DFT results

Sn3Pd12Nb (No. 123), neutral point defect V(Pd) (site 4 of 5), 32-atom supercell, elemental reference states
functional: rSCAN
remark: doubtful: it includes the strain energy of another functional's geometry
formation energy E_f: 1.86 eV